First-principles data

ZrO2 + 6.25 at.% Mg (cation basis), orthorhombic Pbca, antipolar, with 3.12% of O sites empty to balance the dopant charge, coherent with the (001) plane of the polar phase at -2% biaxial strain, in its own most stable orientation, one SQS supercell (Zr30Mg2O62) / r²SCAN+rVV10 / mean Bader charge on Mg atoms 1.77 e / mean Bader charge on Zr atoms 2.68 e / mean Bader charge on O atoms -1.35 e